Simulation summary

TaSiC2 (#156); DFT (PBE); formation enthalpy 0.1 eV per atom
iron diantimonide(010) surface (#58), 9.6 Å film; DFT (r2SCAN) (remark: doubtful); density of states N(E) averaged over approximately E_F ± 0.2 eV 0.308 states/eV per atom
Ga2AlP2Sb, (11-20) surface slab, about 8 Å thick (on the ordered crystal's own axes), with As for the outermost Sb; DFT (PBEsol); IP 5.2 eV
scandium aluminate (#155), substitutional Ge impurity at the Al site, 1 in 8; DFT (LDA); total magnetization of the cell 0.988 μB; largest local spin magnetic moment μ_spin 0.483 μB
Ni3Sn4(001) surface (#12), 5.0 Å film; DFT (PBEsol); density of states N(E) averaged over approximately E_F ± 0.2 eV 0.715 states/eV per atom
ordered Hf0.5Zr0.5O2 (#115); HSE06@PBE; calculated largest E_g near the Fermi energy 6.274 eV; calculated energy gap between occupied and unoccupied states 6.274 eV
sphalerite-type cadmium selenide(110) surface, 8.8 Å film; GLLB-SC; calculated band gap E_g 2.5 eV; vs experiment: bulk CdSe (zincblende, F-43m): band gap = 1.67 eV
Cd2NF (#166), neutral Cd-site vacancy, 28-atom cell; DFT (PBEsol); mean radial shift ⟨Δr⟩ of the defect's first neighbours (negative if inward) 0.280 Å; maximum host-atom displacement 0.364 Å
yttrium dialuminide (#227), substitutional Pb impurity at the Al site, 1 in 16; DFT (LDA) (remark: doubtful: it includes the strain energy of another functional's geometry); substitutional energy 0.6 eV
tantalum nickel sulfide (#63), two-dimensional structure, 2 layers; PBE+D3(BJ); ⟨d_NN⟩ 2.341 Å; vertical distance between the top and bottom atoms 10.15 Å; average interlayer spacing 6.030 Å
cotunnite-type calcium fluoride(010) surface, 7.1 Å film; SevenNet-l3i5 (machine-learned potential); specific surface energy 0.5 J/m²; vs experiment: CaF2 (fluorite, Fm-3m): surface energy = 0.45 J/m² (controlled cleavage)
NbMoS2Se2, two-dimensional structure; DFT (PBE); lattice constant a 3.343 Å; cell parameter along the b axis 5.776 Å; ⟨d_NN⟩ 2.472 Å; vertical distance between the top and bottom atoms 3.452 Å; average nearest-neighbor distance around Mo (CN = 6) 2.495 Å